Calculated properties

Task: estimate the DFT-PBEsol result for a neutral copper vacancy (12-fold site) in cuprostibite (Cu₂Sb) (in the antimony-rich limit, using a cell of 24 atoms).
Answer: E_f 0.4 eV

Q: What does DFT-PBEsol give for a (010)-oriented orthorhombic NiGe surface in No. 62 (thickness t = 5.1 Å) (remark: doubtful: it includes the strain energy of another functional's geometry)?
A: The specific surface energy is 1.7 J/m2.

Q: What does AM05 give for a (010)-oriented CdHg₂Te₃ surface in No. 44 (thickness t = 13.8 Å)?
A: The CBM depth below vacuum is 4.1 eV.

Q: What does vdW-DF-C09 give for the (010) surface of In4AlSb5 in Cm (9.1 Å film)?
A: The CBM depth below vacuum is 3.7 eV.